Computed values

rev-vdW-DF2 run on α-cristobalite SiO2(101) with 4.9 single silanols per nm², band of the bend of OH bonded to Si (the lower in wavenumber of 2 such; 2 modes per cell) at the reacting site before the step Al-O-H* + HfCl4 → Al-O-HfCl3* + HCl (earlier: AlMe3 monomer binds at O-H and loses Me as CH4, then H2O replaces the grafted group's Me with OH, releasing CH4 (twice)), 1.6 nm² cell (remark: not checked against measurements; less sure, as it couples to atoms that were held) finished: infrared intensity (per cell, field normal to the surface) = 32 km/mol
r2SCAN+rVV10 run on β-Si₃N₄(0001) with 6.0 NH₂/nm² and 6.0 NH/nm², band of the antisymmetric Si-N stretch of NH bonded to two Si (one mode per cell) at the reacting site after the step N-H* + HfBr4 → N-HfBr3* + HBr, simulation cell of 1.5 nm² (remark: not checked against measurements; the product may have lower forms) finished: infrared intensity (per cell, field normal to the surface) = 6.5 km/mol